## near-interface O vacancy in Al2O3/In0.5Ga0.5As(110), 1.8 Å into the amorphous Al2O3 from interface 2, the lower (110) face of In0.5Ga0.5As against Al2O3, at a site bonded to 3 Al
hybrid DFT (HSE06) results
remark: one site in one model
net spin magnetic moment in charge state 0: 0.00 Bohr magnetons
d(Al–Al), shortest across the vacancy in the 0 charge state: 2.85 angstrom

## carbon substituting for silicon with added hydrogen close to the interface of SiO2 with the (0001) and (000-1) faces of 4H-SiC, 6.4 Å from the SiO2/4H-SiC(000-1) C-face interface (interface 2), on the 4H-SiC side
hybrid DFT (HSE06) results
remark: one site in one model; the passivant doesn't stay bonded at the defect
net spin magnetic moment in charge state +1: 0.00 Bohr magnetons

## O_i in the interfacial region of SiO2 on Si(111), 9.0 Å into the Si from interface 2, bonded to 2 Si at charge 0
hybrid DFT (HSE06) results
remark: one site in one model
net spin magnetic moment in charge state 0: 0.00 Bohr magnetons
nearest-neighbor distance of the O atom, to Si, charge state 0: 1.618 angstrom
intrinsic atomic orbital charge, O atom, q = 0: -0.92 e

## a Ga vacancy near the interface of SiO2 on the polar faces of Al0.25Ga0.75N, 1.2 Å into the Al0.25Ga0.75N from interface 2, the N face, (000-1), of Al0.25Ga0.75N against SiO2, at a site bonded to 4 N
hybrid DFT (HSE06) results
remark: one site in one model; the defect moves or rebonds away from this site
net spin magnetic moment in charge state +3: 0.00 Bohr magnetons
d(N–N), shortest across the vacancy in the +3 charge state: 1.10 angstrom

## substrate-free 1L 1T-SnS2 containing an intralayer B interstitial
hybrid DFT (HSE06) results
remark: such sites, shapes and spins missed their lab check
net spin polarization N_↑ − N_↓ in the 0 charge state: 1 Bohr magnetons
minimum B–S distance for defect charge 0: 1.92 angstrom
Bader partial charge on the B atom, cell charge 0: 1.04 e
net spin polarization N_↑ − N_↓ in the -1 charge state: 0.0 Bohr magnetons
minimum B–S distance for defect charge -1: 1.89 angstrom
Bader partial charge on the B atom, cell charge -1: 1.06 e

## an O vacancy with added 2 H near the interface of HfO2 on Si(001), 2.7 Å into the amorphous HfO2 from interface 1, the upper (001) face of Si against HfO2
hybrid DFT (HSE06) results
remark: one site in one model; the passivant doesn't stay bonded at the defect
net spin magnetic moment in charge state +4: 0.00 Bohr magnetons

## V_O+F near the SiO2/Si0.75Ge0.25(001) interface, with the Si0.75Ge0.25 strained to Si, 5.6 Å into the a-SiO2 from interface 1
hybrid DFT (HSE06) results
remark: one site in one model
net spin magnetic moment in charge state -1: 0.00 Bohr magnetons
nearest-neighbor distance of the F atom, to Si, charge state -1: 1.571 angstrom
intrinsic atomic orbital charge, F atom, q = -1: -0.54 e

## missing O atom near the interface of amorphous ZrO2 with amorphous SiO2, within a-ZrO2, 4.7 Å beyond interface 2, first shell of 2 Zr
hybrid DFT (HSE06) results
remark: one site in one model
net spin magnetic moment in charge state +1: 1 Bohr magnetons
d(Zr–Zr), shortest across the vacancy in the +1 charge state: 4.62 angstrom
max. Hirshfeld spin per atom (Zr, q = +1): 0.53 Bohr magnetons

## Pt on Si's site near the interface of pseudomorphic Si0.75Ge0.25 on Si(001), 2.1 Å into the Si0.75Ge0.25 from interface 1, site bonded to 4 Si
hybrid DFT (HSE06) results
remark: one site in one model
net spin magnetic moment in charge state -2: 0.00 Bohr magnetons
nearest-neighbor distance of the Pt atom, to Si, charge state -2: 2.304 angstrom
intrinsic atomic orbital charge, Pt atom, q = -2: 0.24 e

## C_3≡P configuration, P substituting for the dangling-bond Si, near the Al2O3/4H-SiC(0001) interface, 0.9 Å from the Al2O3/4H-SiC(0001) Si-face interface (interface 1), on the 4H-SiC side
hybrid DFT (HSE06) results
remark: one site in one model
net spin magnetic moment in charge state 0: 0.00 Bohr magnetons
nearest-neighbor distance of the P atom, to C, charge state 0: 1.878 angstrom
intrinsic atomic orbital charge, P atom, q = 0: 0.60 e

## near-interface N vacancy in HfO2/GaN(0001), 3.5 Å deep in GaN from interface 2, the N-polar (000-1) face of GaN in contact with HfO2, 4-fold Ga coordinated
hybrid DFT (HSE06) results
remark: one site in one model
net spin magnetic moment in charge state +3: 0.00 Bohr magnetons
d(Ga–Ga), shortest across the vacancy in the +3 charge state: 3.82 angstrom

## Al-site Zn near the a-Al2O3/a-In3GaZn2O8 interface, within a-In3GaZn2O8, 0.3 Å beyond interface 1, first shell of 5 O
hybrid DFT (HSE06) results
remark: one site in one model
net spin magnetic moment in charge state 0: 1 Bohr magnetons
nearest-neighbor distance of the Zn atom, to O, charge state 0: 1.975 angstrom
intrinsic atomic orbital charge, Zn atom, q = 0: 1.54 e
max. Hirshfeld spin per atom (O, q = 0): 0.87 Bohr magnetons

## near-interface N vacancy complexed with 2 H atoms for Si3N4 on the polar faces of Al0.25Ga0.75N, d = 1.2 Å into a-Si3N4 from the metal-polar (0001) Al0.25Ga0.75N interface (#1)
hybrid DFT (HSE06) results
remark: one site in one model
net spin magnetic moment in charge state +2: 1 Bohr magnetons
max. Hirshfeld spin per atom (Si, q = +2): 0.36 Bohr magnetons

## dangling bond on a Ga atom bonded to three N, with S added, near the interface of SiO2 on the polar orientations of GaN, 0.7 Å from the SiO2/Ga-face GaN(0001) interface (interface 1), on the GaN side
hybrid DFT (HSE06) results
remark: one site in one model; the passivant also bonds to other atoms
net spin magnetic moment in charge state +1: 0.00 Bohr magnetons
nearest-neighbor distance of the S atom, to O, charge state +1: 1.785 angstrom
intrinsic atomic orbital charge, S atom, q = +1: 0.34 e